Computed values

With r²SCAN, we obtain for the (Au_Si + Si_i) complex in silicon (net spin moment: 0 μB for charge +1, 1 μB for charge 0) (remark: it has rearranged away from the named sites; one charge is never the lowest (negative U); from an extrapolated curve; such values missed their lab check) a reorganisation energy λ for q = 0, starting at the q = +1 equilibrium geometry of 0.12 eV. Calculations on an O atom (bonded to 2 In and 2 Zn; 3.30 Å from the defect) at an O vacancy holding two H (charge +2; as one H on metal and a hydroxyl; the missing O was bonded to 2 In and 2 Zn; nearest metals Zn at 1.8 Å, In at 2.4 Å, In at 2.4 Å, Zn at 2.8 Å and Zn at 3.6 Å) in amorphous indium zinc oxide with an atomic In:Zn ratio of 1:5 with HSE06 on r²SCAN geometries (remark: such values missed their lab check; a learned potential made the glass) yield a ¹⁷O QCC (C_Q) of 4.40 MHz. With r²SCAN, we obtain for an O atom (bonded to 2 Ga and 1 Zn; 2.37 Å from the defect) at an O vacancy holding two H (charge +2; as one H on metal and a hydroxyl; the missing O was bonded to 2 In and 1 Ga; nearest metals In at 2.0 Å, In at 2.1 Å, Ga at 2.8 Å, Ga at 3.0 Å and Ga at 3.4 Å) in amorphous phase of In-Ga-Zn-O with 3:2:1 cation stoichiometry (remark: not checked against measurements; a learned potential made the glass; without the cell's charged background, about 0.2 eV higher per unit of positive charge; with the core hole its sign may differ) an O 1s binding energy shift without final-state effects, relative to the O average in the defect-free film of 0.33 eV and an initial-state O 1s core-level shift (CLS) from the same atom's binding energy in the pristine structure of 0.03 eV. With r²SCAN-D4//ωB97X-D3(BJ), we obtain for the gas-phase abstraction B(CH3)3 + CH3 → B(CH2)(CH3)2 + CH4 a molar reaction enthalpy Δ_rH at T = 298 K of -33.8 kJ/mol. Calculations on the band of the symmetric Si-C stretch of CH3 bonded to Si (mixed with the symmetric Si-O stretch of O bonded to two Si; one mode per cell) at the reacting site before the step O-SiMe3* + WF6 → O-WF5* + SiMe3F (earlier: SiMe3(NMe2) binds at O-H and loses NMe2 as HNMe2) on SiO2(101) (α-cristobalite, 4.9 single silanols/nm²) (cell area 1.6 nm²) with r²SCAN+rVV10 yield a mean length of the bonds involved in the stretch of 1.860 angstrom and a longitudinal interatomic force constant (Cartesian IFC) of the bond of 15.3 eV/Å². With transition-state theory with Eckart tunneling on ωB97M-V//ωB97X-D3(BJ), we obtain for the gas-phase proton-transfer reaction Rh(CH2CHCH2)(CO)2 + HBr → RhBr(CO)2 + CH3CHCH2 (remark: this method missed its lab check on rates) a common logarithm of the high-pressure limiting rate coefficient in cm³ molecule⁻¹ s⁻¹ at 100 °C of -20.4, a common logarithm of the high-pressure limiting rate coefficient in cm³ molecule⁻¹ s⁻¹ at 200 °C of -19.0, a common logarithm of the high-pressure limiting rate coefficient in cm³ molecule⁻¹ s⁻¹ at 300 °C of -18.0 and a common logarithm of the high-pressure limiting rate coefficient in cm³ molecule⁻¹ s⁻¹ at 400 °C of -17.3. With HSE06-D3(BJ) on r²SCAN+rVV10 geometries, we obtain for one S atom on free-standing monolayer h-BN with a four-atom hole (one B and its three neighbours) (remark: r2SCAN+rVV10 missed the one such barrier measured; bonds of the sheet break open; partly strain, at r2SCAN+rVV10's lattice constant) an E_TS for permeation (relative to the free atom) of -5.25 eV and an energy relative to an adatom on the pristine sheet, at the transition state for passing through of -4.48 eV. With r²SCAN, we obtain for a Ga atom (bonded to 5 O; 3.89 Å from the defect) at an O vacancy (charge 0; the missing O was bonded to 1 In and 2 Ga; nearest metals Ga at 1.6 Å, In at 1.7 Å, Ga at 1.9 Å, Ga at 3.0 Å and Ga at 3.4 Å) in amorphous indium gallium oxide with an atomic In:Ga ratio of 1:2 (remark: such values missed their lab check; a learned potential made the glass; the sign means little, as η is near 1) a nuclear quadrupole coupling constant C_Q of ⁷¹Ga of -9.9 MHz and an electric-field-gradient (EFG) asymmetry η of 0.93.